Computed values

We ran PBE0-D3(BJ)/SMD//B3LYP-D4 on the aqueous cleavage of the Ge-H bond of Ge(GeH3)3-H (a cluster model of germanium) by F⁻ with NH4⁺ (3 further explicit waters, etchant at 1 mol/L, its parts already together, direct path with no adduct) (remark: this method missed its lab check; ωB97M-V's barriers for Ge and SiGe are far above those from measured etch rates) and found that its Gibbs free energy barrier at 25 °C (largest rise from the reactants or any preceding minimum) is 144.7 kJ mol⁻¹ and its common logarithm of the transition-state theory (TST) rate per bond per second with 1 molar pre-associated etchant at 25 °C is -12.6. We ran PBE0-D3(BJ)/SMD//B3LYP-D4 on HF-induced splitting of Zn(OH)(H$_2$O)$_2$-SeH (ZnSe model cluster) at its Zn–Se bond under aqueous conditions (with 3 extra explicit water molecules and 1 M etchant, route where the new group first attaches to the metal) (remark: this method missed its lab check; the metal has fewer neighbors than in many solids, so may react far more easily than its film; the metal may hold too few waters; ωB97M-V's barriers on metals are below measured ones) and found that its Gibbs free energy barrier at 25 °C (largest rise from the reactants or any preceding minimum) is 59.1 kJ mol⁻¹ and its common logarithm of the transition-state theory (TST) rate per bond per second in 1 molar etchant at 25 °C is 2.4. We ran LC-ωPBE-D3(BJ)/SMD//B3LYP-D4 on the oxidation of the Ge–Si bond in the SiGe cluster model GeH$_2$F-SiH$_3$ by HO$_2$⁻ in water (1 M etchant, 3 extra explicit solvent waters, competing path to the lowest found, oxidation in multiple steps) (remark: this method missed its lab check; rough, as a constrained structure stands in for a saddle; the vibrations don't confirm a saddle; ωB97M-V's barriers for Ge and SiGe are far above those from measured etch rates) and found that its Gibbs free energy barrier at 25 °C (largest rise from the reactants or any preceding minimum) is 80.3 kJ mol⁻¹. We ran DLPNO-CCSD(T)/CBS//B3LYP-D4 plus ωB97M-V/SMD solvation on the Si-O hydrolysis step in acidic wet etching of low-k OSG (modeled by the Si(CH$_3$)$_2$(OH)-OH cluster) with aqueous H$_3$O⁺ (1 M etchant, 3 more waters treated explicitly, associative channel) (remark: this method missed its lab check; probably too high, as the hydronium must stay beside the bond) and found that its Gibbs free energy barrier at 25 °C (largest rise from the reactants or any preceding minimum) is 79.8 kJ mol⁻¹ and its common logarithm of the transition-state theory (TST) rate per bond per second in 1 molar etchant at 25 °C is -1.2.